Calculated properties

crystal; case; functional; remark; result
Si(100)-2×1:H, with a single H on every dimer atom; reaction Si-H* + Mo(NMe2)4 → Si-Mo(NMe2)3* + HNMe2 (Mo(NMe2)4 = tetrakis(dimethylamido)molybdenum), surface cell area 1.18 nm²; HSE06-D3(BJ)//r²SCAN+rVV10; "r2SCAN+rVV10 missed its lab check on barriers; a higher saddle may lie on the way; an electron probably moves on adsorption"; activation barrier (from the adsorbed state) 0.67 eV
α-quartz SiO₂(0001) surface with 9.7 F atoms/nm²; "etch step (*O)SiF3 + COF2(g) → *OCOF + SiF4(g) (COF2 breaking the last Si-O back bond; once the site has reacted with 1 HF), cell area 1.44 nm²"; rev-vdW-DF2//r²SCAN+rVV10; r2SCAN+rVV10 missed its lab check on barriers; "activation barrier (from the adsorbed state) 2.60 eV; transition-state energy (relative to the separated reactants) 2.39 eV; reverse barrier (from the adsorbed products) 2.87 eV; overall barrier (largest rise from any state to a later one, desorption included) 2.60 eV"
amorphous InGaZnO₄ with a surface OH concentration of 6.9 × 10¹⁴ cm⁻²; etch step *Ga + *OH + HF(g) + NH3(g) → *Ga-F + H2O(g) + NH3(g) (HF turning OH into H2O, with NH3 as the proton's relay, with its F going to Ga), 1.16 nm² supercell; rev-vdW-DF2//r²SCAN+rVV10; "not checked against measurements; a higher saddle may lie on the way; one patch of a glass that a learned potential made; the saddle covers only a later part of the step; the surface is metastable, as it has a lower form"; "activation barrier (from the start of the path) 0.25 eV; transition-state energy (relative to the separated reactants) -1.56 eV; overall barrier (largest rise from any state to a later one, desorption included) 1.45 eV"
otherwise H-covered Si(001) with a (2×1) reconstruction; "reaction Si2H5* → SiH* + SiH4(g) (elimination from an adsorbed fragment; the group's SiH3 leaves with one of its own H atoms) at the two atoms of one dimer (Ge-Si2H5 and Ge-H), 2.36 nm² supercell"; ωB97M-V//r²SCAN+rVV10; not checked against measurements; "activation barrier (from the start of the path) 1.88 eV; reverse barrier (from an intermediate) 0.07 eV; overall barrier (largest rise from any state to a later one, desorption included) 2.05 eV"